Calculated properties

Within rev-vdW-DF2, CF2C(O)CC(CF3)O adsorbed on θ-CuAl2(101) (Al/Cu-terminated) is found to have a shortest O–Al bond length between adsorbate and surface of 1.79 Å, a shortest C–Al bond length between adsorbate and surface of 2.13 Å, a shortest C–Cu bond length between adsorbate and surface of 2.16 Å, a longest intra-adsorbate O-C bond length of 1.31 Å, a length of the longest C-C bond within the adsorbed species of 1.53 Å and a longest intra-adsorbate C-F bond length of 1.37 Å.